Simulation summary

1. Mo in #229, randomly placed Ag atoms on Mo sites, c = 12.0/100 per lattice site: PBEsol root-mean-square displacement of the atoms from their lattice sites 0.08 Å, largest principal strain against the perfect crystal at equal volume (in any cell, uncertain by up to 2 points) 0.2 %